TiAgZnAl (space group Pmmm, orthorhombic) by WC → density of states within about 0.2 eV of the Fermi energy 0.680 states/eV per atom, avg. Fermi velocity vF 3.860 10⁵ m/s